{"formula": "sodium hexafluoroantimonate (NaSbF6)", "sg": "Fm-3m", "case": "+3% uniaxial strain along [111], other dimensions held", "xc": "r²SCAN", "remark": "doubtful", "smallest first-neighbour distance of sodium [angstrom]": 2.284, "longest Na–X distance (X = first-shell neighbor) [angstrom]": 2.284}